Calculated properties

| crystal | symmetry | method | remark | result |
|---|---|---|---|---|
| Pb$_3$Si$_7$ | No. 160 | PET-MAD-S 1.6 (machine-learned potential) | - | elastic constant C44 28.65 GPa; Poisson's ratio (Hill average) 0.282; longitudinal speed of sound in a polycrystal 4.475 km/s; transverse speed of sound in a polycrystal 2.465 km/s; elastic Debye temperature 276.1 K |
| CrNbHfN$_3$ | No. 156 | PET-OMat-S (machine-learned potential) | not the ground state | elastic constant C44 115.7 GPa; highest zone-centre vibration of the computed cell 556.9 cm⁻¹; Poisson's ratio (Hill average) 0.293; longitudinal speed of sound in a polycrystal 6.245 km/s; transverse speed of sound in a polycrystal 3.377 km/s; elastic Debye temperature 512.3 K |
| In4GaAl2Sb7 | R3m | MACE-MPA-0 (machine-learned potential) | - | elastic constant C44 17.01 GPa |
| PbZnSeTe | No. 160 | PET-OMAD-S (machine-learned potential) | - | elastic constant C44 24.92 GPa; Poisson's ratio (Hill average) 0.333; longitudinal speed of sound in a polycrystal 3.198 km/s; transverse speed of sound in a polycrystal 1.600 km/s; elastic Debye temperature 182.3 K |